Crystal  Space group  Theory  Remark  Result
Cmcm TaB(010) on Fm-3m NbC(100)  -  r2SCAN+rVV10  -  work of separation 6.07 J/m²; shortest distance across 2.10 Å; contact potential 0.761 eV
GaAs0.75Sb0.25/Al0.25Ga0.75As0.625Sb0.375 heterostructure, coherently strained to (001)-oriented GaAs  -  HSE06+SOC  -  electron barrier from the first layer into the second 0.279 eV; hole barrier from the first layer into the second -0.0405 eV; theoretical first layer's gap 0.941 eV; theoretical second layer's gap 1.18 eV
Cmcm TaB(111) on I-4 ZnAl2Se4(100)  -  r2SCAN+rVV10 with HSE06 band edges  this method failed a lab check: a barrier's change between two metals on one substrate  electron barrier 1.90 eV; hole barrier 1.33 eV
Zn0.0625Cd0.9375Se/Zn0.1875Cd0.0625Mg0.75Se heterostructure, coherently strained to (001)-oriented Zn0.125Cd0.875Se  -  HSE06+SOC  -  electron barrier from the first layer into the second 0.991 eV; hole barrier from the first layer into the second 0.496 eV; theoretical first layer's gap 1.41 eV; theoretical second layer's gap 2.90 eV
Ti2AlC(0001) on top of InP(110), lattice match 3  -  r2SCAN+rVV10  -  shortest distance across 2.41 Å; interface dipole 0.439 eV
Pm-3m ScPt3(100) on R-3m RbDyS2(11-20), fit 2  -  r2SCAN+rVV10  this method failed a lab check: work of separation  work of separation 1.41 J/m²
MgO2H2(0001) on top of Bi2Al4O9(100)  -  r2SCAN+rVV10  -  work of separation 0.265 J/m²; shortest distance across 2.49 Å; interface dipole -1.76 eV
GeNbTe6  Pm  r2SCAN meta-GGA  -  density 6.50 g/cm³; energy above competing phases 134 meV/atom; cohesive energy 3.11 eV/atom; states at Fermi level 0.37 per eV per atom
a-Al2O3 with a Zr3Ti overlayer  -  r2SCAN meta-GGA  a learned potential made the glass  work function of the parted electrode 3.41 eV; unrelaxed work of separation 3.98 J/m²
P21/m ZrTe3(001) on P63/mmc BaAgP(10-10)  -  r2SCAN+rVV10 with HSE06 band edges  this method failed a lab check: a barrier's change between two metals on one substrate  electron barrier 0.878 eV; hole barrier -0.143 eV
Pm-3m NdCd(110) on Fd-3m LaNi2(110)  -  r2SCAN+rVV10  -  work of separation 2.44 J/m²; shortest distance across 2.65 Å; contact potential 0.373 eV
W3Mn on amorphous HfSiO4  -  r2SCAN meta-GGA  a learned potential made the glass; this method failed a lab check: effective work function on HfO₂  effective work function 4.25 eV